Task: estimate the r2SCAN+rVV10 result for TiNbCu4Al2 (Pmm2) (remark: doubtful: it includes the strain energy of another functional's geometry).
Answer: E_form -0.1 eV per atom

Task: estimate the DFT-PBEsol result for Nb2CAl MAX phase (No. 194).
Answer: E_form -0.6 eV per atom

Task: estimate the DFT-PBEsol result for BiReO4 (No. 63) (remark: doubtful: it includes the strain energy of another functional's geometry).
Answer: E_form -1.5 eV per atom

Q: What does SevenNet-l3i5 (machine-learned potential) give for BiLiO2 (No. 194)?
A: The E_form is -1.3 eV per atom.

Task: estimate the DFT-PBE result for MoHf3N2 (No. 38) (remark: doubtful: it includes the strain energy of another functional's geometry).
Answer: E_form -1.0 eV per atom

Q: What does PBE+D3(BJ) give for Pt3TiSSe7 (No. 6)?
A: The E_form is -0.5 eV per atom.

Task: estimate the PET-OMat-S (machine-learned potential) result for ordered Cd0.2Zn0.8S (No. 160).
Answer: E_form -0.8 eV per atom

Task: estimate the DFT-PBEsol result for ZrSiC2 (No. 6).
Answer: E_form -0.3 eV per atom

Task: estimate the MACE-MPA-0 (machine-learned potential) result for NiZr3Si4 (No. 6).
Answer: E_form -0.7 eV per atom

Q: What does AM05 give for SnZnAu2Se4 (No. 39) (remark: doubtful: it includes the strain energy of another functional's geometry)?
A: The E_form is -0.2 eV per atom.

Q: What does DFT-PBE give for TiTa5C6 (No. 65)?
A: The E_form is -0.7 eV per atom.

Q: What does SevenNet-0 (machine-learned potential) give for PbCaRu2O6 (I-42m)?
A: The E_form is -1.4 eV per atom.

Q: What does DFT (LDA) give for HfSn2GeAs4 (No. 8)?
A: The E_form is 0.1 eV per atom.

Q: What does DFT-PBEsol give for AuAg2Br3 (No. 164)?
A: The E_form is -0.2 eV per atom.

Q: What does MACE-MPA-0 (machine-learned potential) give for RhRu (No. 156)?
A: The E_form is 0.0 eV per atom.

Task: estimate the PET-MAD-S 1.6 (machine-learned potential) result for Tl2InI3 (Cmmm).
Answer: E_form -0.8 eV per atom

Task: estimate the DFT (LDA) result for HfTaC2 (No. 123).
Answer: E_form -0.9 eV per atom

Task: estimate the PET-OMat-S (machine-learned potential) result for ordered Hf0.25Ti0.75GeSi (No. 5).
Answer: E_form -0.5 eV per atom

Task: estimate the PBE+D3 result for ordered In0.5Ga0.5Sb0.5As0.5 (No. 156).
Answer: E_form -0.1 eV per atom

Q: What does DFT (LDA) give for WZrS4 (No. 187)?
A: The E_form is -1.2 eV per atom.

Task: estimate the DFT-r2SCAN result for Cu5Li (No. 191).
Answer: E_form 0.0 eV per atom

Q: What does DFT-PBEsol give for Cu4CsSe3 (No. 123)?
A: The E_form is -0.4 eV per atom.

Task: estimate the PBE+U result for Co2CaO3 (No. 59).
Answer: E_form -1.9 eV per atom

Task: estimate the DFT-PBEsol result for Ge6S5Se (P2/m).
Answer: E_form -0.3 eV per atom